Computed values

MgLa$_2$Ge$_2$ in P4/mbm, no. 127, neutral native La interstitial, vs. pure elements, 30 atoms/cell by r²SCAN -> E$_{form}$ 2.86 eV